Calculated properties

regular near-interface Si–Si bond in SiO2/Si(001) model 3, 1.5 Å inside Si, measured from interface 1, 1 O + 3 Si bonded by HSE06 (remark: one site in one model) -> shortest distance across the site, Si-Si (charge state +2) 3.06 Å